DFT results

We ran r²SCAN on Ca2Al2O5 (Fmmm) (remark: doubtful) and found that its directionally averaged hole effective mass (harmonic mean) is 1.283 m_e.
We ran GGA-PBEsol on Ag3C3N3Te2S (Cm) (remark: doubtful: it relaxed to a cell whose proportions differ from the given one's by over 8%) and found that its directionally averaged hole effective mass (harmonic mean) is 0.464 m_e, its arithmetic mean of the Voigt and Reuss shear moduli is 7.42 GPa, its Young's modulus E in the Hill approximation is 20.47 GPa, its maximum zone-centre phonon frequency ω_max of the modelled cell is 2158 cm⁻¹, its enthalpy of mixing ΔH_mix from the R3m end members AgCNS and AgCNTe is 3.639 meV per atom and its isotropic Poisson ratio (VRH) is 0.380.
When ordered In0.2Ga0.2Al0.6Sb (R3m) is calculated with AK13, the directionally averaged hole effective mass (harmonic mean) is 0.211 m_e.
We ran GGA-PBEsol on ordered Mg0.5Cd0.5S0.5Se0.5 (P3m1) (at 1.5 GPa) and found that its directionally averaged hole effective mass (harmonic mean) is 0.505 m_e.
We ran r²SCAN on Cd2Zn2SSe3 (R3m) and found that its directionally averaged hole effective mass (harmonic mean) is 0.325 m_e.
We ran r²SCAN on Ca2SiO4 (Pbam) and found that its directionally averaged hole effective mass (harmonic mean) is 1.964 m_e.
When Cd4MgHgSe5Te (Cm) is calculated with GGA-PBEsol, the directionally averaged hole effective mass (harmonic mean) is 0.142 m_e, the arithmetic mean of the Voigt and Reuss shear moduli is 14.02 GPa, the Young's modulus E in the Hill approximation is 38.38 GPa, the isotropic Poisson ratio (VRH) is 0.368 and the polycrystalline longitudinal sound velocity is 3.428 km s⁻¹.
We ran GLLB-SC on Be2Cd2SeTe3 (Amm2) and found that its directionally averaged hole effective mass (harmonic mean) is 0.282 m_e.
When SrGa4S7 (C2/c) is calculated with GGA-PBEsol, the directionally averaged hole effective mass (harmonic mean) is 1.373 m_e, the arithmetic mean of the Voigt and Reuss shear moduli is 18.21 GPa, the Young's modulus E in the Hill approximation is 47.09 GPa, the isotropic Poisson ratio (VRH) is 0.293 and the polycrystalline longitudinal sound velocity is 4.274 km s⁻¹.
When AgHgPTe4 (Pc) is calculated with GGA-PBEsol (remark: doubtful: the gap is so narrow that the bands may be inverted), the directionally averaged hole effective mass (harmonic mean) is 0.103 m_e.
When Cu2GeS3 (Cmc21) is calculated with r²SCAN (remark: doubtful), the directionally averaged hole effective mass (harmonic mean) is 0.367 m_e.
When CsTiO6Br (P312) is calculated with TASK (remark: doubtful), the directionally averaged hole effective mass (harmonic mean) is 3.449 m_e.
We ran r²SCAN on Cs2KZrOH5 (I4mm) and found that its directionally averaged hole effective mass (harmonic mean) is 1.661 m_e.
We ran GGA-PBEsol on RbBeP (P63/mmc) and found that its directionally averaged hole effective mass (harmonic mean) is 0.403 m_e, its arithmetic mean of the Voigt and Reuss shear moduli is 34.67 GPa, its Young's modulus E in the Hill approximation is 83.26 GPa, its C11 is 124.9 GPa and its C12 is 29.24 GPa.
When Rb2ZrCl4Br2 (I4/mmm) is calculated with HSE (remark: doubtful), the directionally averaged hole effective mass (harmonic mean) is 1.366 m_e.
When MgZn2Cl6 (C2/m) is calculated with rVV10 (remark: doubtful), the directionally averaged hole effective mass (harmonic mean) is 1.505 m_e.